* MgSc₂SiS₆ [No. 148]: SevenNet-0 (machine-learned potential) bulk elastic modulus 59 GPa
* TaMoIrRh [No. 47]: PET-OMat-S (machine-learned potential) bulk elastic modulus 263 GPa
* NaAu₂As [No. 63]: PET-MAD-S 1.6+D3(BJ) (machine-learned potential) bulk elastic modulus 41 GPa
* La3YAu4Sn4 [C2/m]: PET-OMat-S (machine-learned potential) bulk elastic modulus 68 GPa
* ordered AlP₀.₈₇₅As₀.₁₂₅ [No. 42]: GFN1-xTB (tight binding) bulk elastic modulus 69 GPa
* CsRbOsO₄ [No. 82]: GGA-PBEsol bulk elastic modulus 15 GPa
* Sr₄CuAuSb₂ [No. 123]: r²SCAN bulk elastic modulus 39 GPa
* LaPdO4 [P-1]: PET-OMat-S (machine-learned potential) bulk elastic modulus 88 GPa
* Cd₄SSe₂Te [No. 10]: PET-OMAD-S (machine-learned potential) bulk elastic modulus 62 GPa
* Hf₂C [No. 164], using the Ta₂C cell parameters: r²SCAN bulk elastic modulus 262 GPa
* Ir2Co2PdAl5 [C2/m]: PET-OMat-S (machine-learned potential) bulk elastic modulus 182 GPa
* Zn₂HgS₂Te [No. 8], using the Cd₂HgS₂Te cell parameters: PET-MAD-S 1.6 (machine-learned potential) bulk elastic modulus 26 GPa
* P2-NaCoO2 [P63/mmc]: AM05 bulk elastic modulus 151 GPa
* W₂TiSi₂C₅ [No. 156]: PET-OMat-S (machine-learned potential) bulk elastic modulus 197 GPa
* ordered ZnS₀.₅Se₀.₅ [No. 156]: GGA-PBEsol bulk elastic modulus 71 GPa
* AgGaSnSe₄ [No. 74]: r²SCAN bulk elastic modulus 63 GPa
* CuTlSe₂ [No. 115]: GGA-PBEsol bulk elastic modulus 56 GPa
* MoWIr₄In₂ [No. 123]: PET-OMat-S (machine-learned potential) bulk elastic modulus 228 GPa
* ordered KTe₀.₇₅Se₀.₂₅ [No. 6]: PET-OMat-S (machine-learned potential) bulk elastic modulus 13 GPa
* NbMnIn [No. 194]: r²SCAN bulk elastic modulus 111 GPa
* VCrB₄ [No. 51], using the VWB₄ cell parameters: MACE-MPA-0 (machine-learned potential) bulk elastic modulus 194 GPa
* SnSiO4 [F-43m]: GGA-PBEsol bulk elastic modulus 110 GPa
* Pd2Bi [Cmc21], on the lattice of Pd2Sb: MACE-MPA-0 (machine-learned potential) bulk elastic modulus 162 GPa
* Y₂ZnAl [No. 123]: PET-OMat-S (machine-learned potential) bulk elastic modulus 60 GPa